Simulation summary

Q: What does PET-MAD-S 1.6 (machine-learned potential) give for NbVC2 (P4/mmm, tetragonal)?
A: The elastic stiffness coefficient c44 is 111.1 GPa, the Poisson's ratio (Hill) is 0.248, the vL (polycrystal) is 8.219 km s⁻¹, the S-wave velocity of the polycrystalline material is 4.756 km s⁻¹ and the Debye temperature (elastic) is 722.2 K.

Task: estimate the PET-MAD-S 1.6+D3(BJ) (machine-learned potential) result for TiHfSrBaO6 (Pmmm, orthorhombic).
Answer: atomic volume 13.2 Å³/atom

Q: What does GGA-PBE give for Ge5Sn7 (P3m1, trigonal)?
A: The atomic volume is 31.3 Å³/atom.

Task: estimate the PBE0@PBE result for a 2D sheet of MoWS4.
Answer: computed E_gap 2.97 eV

Task: estimate the DFT-LDA result for Sn2Cu3Ag3 (Pm, monoclinic).
Answer: N(E) within ~0.2 eV of EF 0.233 states/eV per atom

In experiments on LiMgBi (F-43m), a = 6.74 Å (C1_b (half-Heusler)).
Q: What does GGA-PBEsol give for half-Heusler LiMgBi (F-43m)?
A: The lattice parameter a is 6.756 Å, the D_calc is 5.175 g/cm³ and the mean NN distance is 2.925 Å.

Q: What does AM05 give for SrAg2ZrSn2 (R3m) (remark: without LO-TO splitting)?
A: The ω_max(Γ) is 189 cm^-1.

Q: What does GGA-PBEsol give for PtIr3Cu6 (P-6m2, hexagonal) (-2.4% biaxial strain in the (0001) plane)?
A: The N(E) within ~0.2 eV of EF is 0.884 states/eV per atom and the mean in-plane stress (negative in compression) is -13.01 GPa.

Q: What does DFT-LDA give for InHg2AgSe4 (Cm, monoclinic) (remark: doubtful: it includes the strain energy of another functional's geometry)?
A: The ΔEf is -0.22 eV/atom.

Task: estimate the GGA-PBEsol result for rock-salt VH (Fm-3m) (remark: without LO-TO splitting).
Answer: ω_max(Γ) 1048 cm^-1

Q: What does GGA-PBEsol give for SnSiGe2 (Pm, monoclinic) (-2% uniaxial strain along [001])?
A: The d_max from Sn to its first coordination shell is 2.652 Å and the avg. transverse strain εT is 0.459 %.

Q: What does GGA-PBE give for Hg5S4Se (R3m, rhombohedral)?
A: The atomic volume is 27.8 Å³/atom.

Task: estimate the GGA-PBEsol result for rutile-type BeF2 (remark: doubtful).
Answer: softest optical mode frequency at q = 0 (negative if unstable) -66.31 cm^-1

Task: estimate the DFT-LDA result for VYSe4 (P-6m2, hexagonal) (on the lattice of BiVSe4).
Answer: spin polarization near EF -9.85 % and maximum site-projected spin moment 0.887 μ_B

Task: estimate the LAK result for WTa3O8 (Cmmm, orthorhombic).
Answer: N(E) within ~0.4 eV of EF 0.383 states/eV per atom

Task: estimate the r2SCAN+rVV10 result for Ge2InGaTe5 (P3m1, trigonal).
Answer: N(E) within ~0.2 eV of EF 0.284 states/eV per atom

Task: estimate the MEAM (force field) result for PdCo3 (Imm2, orthorhombic).
Answer: atomic volume 12.4 Å³/atom

Q: What does GGA-PBE give for Sn8AuSb (C222, orthorhombic) (-2.4% biaxial strain in the (001) plane) (remark: doubtful: the k-mesh, or the interpolation on it, may be too coarse)?
A: The N(E) within ~0.2 eV of EF is 0.518 states/eV per atom.

Q: What does GFN1-xTB (tight binding) give for CuPt-ordered Ga2PAs (R3m, rhombohedral) (+1% uniaxial strain along [11-20])?
A: The atomic volume is 23.3 Å³/atom.

When unstrained SiC (3C, F-43m) is measured, the smallest direct gap is 6.0 eV (298 K).
Q: What does GFN1-xTB (tight binding) give for 21R-SiC (R3m) (+4.5% shear strain between [11-20] and [1-100])?
A: The computed smallest valence-to-conduction band gap at the same k-point is 2.879 eV.

Task: estimate the GGA-PBE result for RuFeAl2 (P4/mmm) (at 6 GPa).
Answer: atomic volume 12.5 Å³/atom

Q: What does DFT-LDA give for ZnCd3O4 (Pm-3m, cubic) (remark: doubtful: it includes the strain energy of another functional's geometry)?
A: The ΔEf is -1.35 eV/atom.

Task: estimate the GGA-PBEsol result for Sc5GaN6 (P-6m2, hexagonal).
Answer: direction-averaged hole mass mh (harmonic mean) 0.306 m_0

Q: What does rigid-ion Morse (force field) give for GeSi2O6 (C222, orthorhombic) (+0.8% biaxial strain in the (010) plane)?
A: The atomic volume is 15.0 Å³/atom.